Task: estimate the r2SCAN-D4//ωB97X-D3(BJ) result for dissociative ionization of gaseous GeH2I2 into GeHI2 + H⁺ + 2 e⁻ by electron impact (remark: not checked against measurements).
Answer: reaction threshold energy from thermochemistry at 0 K 16.67 eV

Q: What does CCSD(T)//ωB97X-D3(BJ) give for the gas-phase dissociative electron attachment e⁻ + GaMe3(AsH3) → GaMe3⁻ + AsH3 (remark: not checked against measurements)?
A: The reaction threshold energy from thermochemistry at 0 K is 0.33 eV.

Q: What does CCSD(T)//ωB97X-D3(BJ) give for the gas-phase dissociative electron attachment e⁻ + InOF → InF + O⁻ (remark: not checked against measurements)?
A: The reaction threshold energy from thermochemistry at 0 K is 0.64 eV.

Q: What does r2SCAN-D4//ωB97X-D3(BJ) give for the gas-phase dissociative electron attachment e⁻ + InMe2(NHMe) → InMe(NHMe) + CH3⁻ (remark: not checked against measurements)?
A: The reaction threshold energy from thermochemistry at 0 K is 2.56 eV.